{"formula": "Fe-Pd-Ag compound FePd9Ag2", "sg": "No. 123", "case": "neutral H interstitial defect (H_i), 24-atom cell, from the pure elements", "xc": "MS0", "remark": "doubtful: it includes the strain energy of another functional's geometry", "formation energy [eV]": -0.1}